Calculated properties

At the evGW0@r²SCAN level, aluminum selenide (Pna21, orthorhombic) shows a computed energy gap of 2.1 eV. Experimentally, Al2Se3 (wurtzite, P63mc) has a band gap of 3.1 eV (298 K).

According to MGGAC, GaAl4BAs6 (P3m1, trigonal) has a computed energy gap of 1.0 eV.

At the PBEsol level, CsLiHg4Bi2 (P3m1) (on the lattice of CsNa4LiBi2) shows a computed energy gap of 0.0 eV.

At the PBEsol+DMFT level, LiCrSe2 (P-3m1, trigonal) shows a computed energy gap of 1.1 eV.

According to PBEsol, Ti2W10Al3Cu (Fmm2, orthorhombic) (+4.5% biaxial strain in the (001) plane, other dimensions held) has a computed energy gap of 0.0 eV.

At the r²SCAN+D4 level, In2NP (R3m) (at 8 GPa) shows a computed energy gap of 0.0 eV.

At the HSE06 level, ZnSc2O (R-3m, rhombohedral) shows a computed energy gap of 0.0 eV.

At the QSGW level, delafossite YCuO2 (R-3m, rhombohedral) (+1.2% biaxial strain in the (10-10) plane) shows a computed energy gap of 5.3 eV. In experiments on unstrained YCuO2 (phase not stated), the optical gap is 3.5 eV.

At the GW (G₀W₀@HSE06) level, Cu2In2Te3S (C2, monoclinic) (+0.8% uniaxial strain along [001]) shows a computed energy gap of 1.0 eV.

According to optB86b-vdW, Nb3Al2Mo4 (P-3m1) has a computed energy gap of 0.0 eV.

According to r2SCAN, Sn3P4 (P-43m, cubic) (-0.8% biaxial strain in the (111) plane) has a computed energy gap of 1.1 eV.

According to PBE0-1/3, CsPbBr3 (R-3c) has a computed energy gap of 3.7 eV.

At the PBEsol level, Sc5Ni (C2/m, monoclinic) (at 2 GPa) shows a computed energy gap of 0.0 eV.

At the PBEsol level, cassiterite (tin dioxide) (-1.5% biaxial strain in the (100) plane) shows a computed energy gap of 1.1 eV. Measurements on unstrained SnO2 (P42/mnm) find a band gap of 3.5 eV (approximate).

According to PBEsol, La2Nb2C3 (C2/m, monoclinic) has a computed energy gap of 0.0 eV.

According to HSE06, Ca3Zn2As4 (C2/m, monoclinic) has a computed energy gap of 0.0 eV.

According to r²SCAN+D3(BJ), Hg4Se3S (P-1) has a computed energy gap of 1.3 eV.

At the HISS level, Ta4ReTe10 (Cm, monoclinic) (+1% biaxial strain in the (001) plane) shows a computed energy gap of 0.0 eV.

According to RS-DDH, Li2Ga2SiS6 (Cc, monoclinic) (on the lattice of Li2In2SiS6) has a computed energy gap of 4.1 eV.

At the r2SCAN level, Ta2O5 (C2/m) (at 12 GPa) shows a computed energy gap of 2.6 eV. In the lab, Ta2O5 (phase not stated) at ambient pressure shows a band gap of 3.9 eV.

According to vdW-DF-cx, Tl3AsS3 (R3m, rhombohedral) (+1.6% biaxial strain in the (0001) plane) has a computed energy gap of 0.7 eV.

At the HSE12s level, Pt3Mn4 (R3, rhombohedral) (at 15 GPa) (remark: not the ground state) shows a computed energy gap of 0.0 eV.

At the rMS-RPBEl level, BaSrZn2Sn2 (P-3m1, trigonal) (-0.8% biaxial strain in the (0001) plane) shows a computed energy gap of 0.0 eV.

According to HSE06, Sc4CSeS2 (F222, orthorhombic) has a computed energy gap of 0.0 eV.

According to PBEsol+SOC, cubic Laves phase uranium dialuminide (+3% uniaxial strain along [001], other dimensions held) has a computed energy gap of 0.0 eV. In experiments on unstrained UAl2 (Fd-3m), the band gap is 0 eV (a metal, no gap).

At the HSE06+D3(BJ) level, MoF6 (P-31m) (on the lattice of ReF6) shows a computed energy gap of 5.8 eV.

According to HISS, WFePt6 (P4/mmm, tetragonal) has a computed energy gap of 0.0 eV.

According to HSE06, ScHfGa4 (F-43m, cubic) (on the lattice of ScHfAl4) has a computed energy gap of 0.0 eV.

According to vdW-DF-cx, AgAl3Bi2Se2 (P-4m2, tetragonal) has a computed energy gap of 0.0 eV.

According to GW (G₀W₀@r²SCAN), ZnCoC4N4Se4 (I-4) has a computed energy gap of 3.6 eV.

At the HSE06 level, La4FeCuCo2Ge8 (Cm, monoclinic) (-4.5% biaxial strain in the (001) plane) shows a computed energy gap of 0.0 eV.

At the RS-DDH level, wolframite-type magnesium tungstate (-1.5% uniaxial strain along [010], other dimensions held) shows a computed energy gap of 5.5 eV. As measured, unstrained MgWO4 (wolframite, P2/c) has a band gap of 4.06 eV (direct, optical absorption).